Computed values

amorphous-phase GeSe₂, reaction Ge-Se + HCl → Ge-Cl + H-Se of one molecule with one Ge-Se bond, for one 2.44 Å Ge–Se bond chosen for its low-energy transition state, attacked Ge coordinated by 2 Se, leaving Se by 2 Ge, Ge–Se–Ge angle 94°
functional: transition-state theory on r2SCAN+rVV10
remark: not checked against measurements; a learned potential made the glass; the attacked bond doesn't fully break; no tunnelling or back reaction
log₁₀ A (pre-exponential factor A in s⁻¹, with zero-point correction, 25 °C): 13.6
lg k at 400 °C (rate constant k in s⁻¹, reactant molecule already beside the bond): 9.2
log10 of the reaction rate per bond in s⁻¹ at 400 °C, in equilibrium with the gas at 1 bar: 3.1
log₁₀ A (pre-exponential factor A in s⁻¹, with zero-point correction, 400 °C): 13.0
lg k at 900 °C (rate constant k in s⁻¹, reactant molecule already beside the bond): 10.7
log10 of the reaction rate per bond in s⁻¹ at 900 °C, in equilibrium with the gas at 1 bar: 4.3

amorphous-phase Na₂Si₂O₅, reaction Na-O + NH3 → Na-NH2 + H-O of one molecule with one Na-O bond, for one 2.27 Å bond chosen for a low-energy transition state, attacked Na bonded to 4 O, leaving O bonded to 1 Si and 3 Na at 88°, 120° and 139° to that bond
functional: transition-state theory on r2SCAN+rVV10
remark: not checked against measurements; a learned potential made the glass; other bonds change too; rough, as the saddle's unstable mode wasn't resolved; a higher saddle may lie on the way; no tunnelling or back reaction
log₁₀ A (pre-exponential factor A in s⁻¹, with zero-point correction, 25 °C): 13.8
log₁₀ A (pre-exponential factor A in s⁻¹, with zero-point correction, 400 °C): 13.3
log₁₀ A (pre-exponential factor A in s⁻¹, with zero-point correction, 900 °C): 13.3

borophosphosilicate glass with three B and two P to 14 Si (modelled as Si28B6P4O75), reaction P=O + H2 → P(H)-OH of one molecule with one P=O bond, at one 1.46 Å bond picked for a low transition state, with the attacked P bonded to O at 1.46, O at 1.55, O at 1.57 and O at 1.57 Å, and the double bond's O to 1 P
functional: transition-state theory on r2SCAN+rVV10
remark: not checked against measurements; the glass is a bond-switching model; the highest of 2 saddles; rough, as the saddle's unstable mode wasn't resolved; a higher saddle may lie on the way; no tunnelling or back reaction
log₁₀ A (pre-exponential factor A in s⁻¹, with zero-point correction, 25 °C): 10.0
lg k at 400 °C (rate constant k in s⁻¹, reactant molecule already beside the bond): 1.5
log10 of the reaction rate per bond in s⁻¹ at 400 °C, in equilibrium with the gas at 1 bar: -6.5
log₁₀ A (pre-exponential factor A in s⁻¹, with zero-point correction, 400 °C): 10.8
lg k at 900 °C (rate constant k in s⁻¹, reactant molecule already beside the bond): 5.6
log10 of the reaction rate per bond in s⁻¹ at 900 °C, in equilibrium with the gas at 1 bar: -1.3

amorphous-phase Si₂N₂O, reaction Si-N + CH3OH → Si-OCH3 + H-N of one molecule with one Si-N bond, single bond of length 1.72 Å chosen for a low saddle-point energy, nearest neighbours 1 O and 3 N for the attacked Si and 3 Si for the leaving N, angles to the bond at the latter 87° and 122°
functional: transition-state theory on r2SCAN+rVV10
remark: not checked against measurements; a learned potential made the glass; the attacked bond doesn't fully break; no tunnelling or back reaction
log₁₀ A (pre-exponential factor A in s⁻¹, with zero-point correction, 25 °C): 15.1
lg k at 400 °C (rate constant k in s⁻¹, reactant molecule already beside the bond): 6.2
log10 of the reaction rate per bond in s⁻¹ at 400 °C, in equilibrium with the gas at 1 bar: -3.6
log₁₀ A (pre-exponential factor A in s⁻¹, with zero-point correction, 400 °C): 14.0
lg k at 900 °C (rate constant k in s⁻¹, reactant molecule already beside the bond): 9.2
log10 of the reaction rate per bond in s⁻¹ at 900 °C, in equilibrium with the gas at 1 bar: -0.6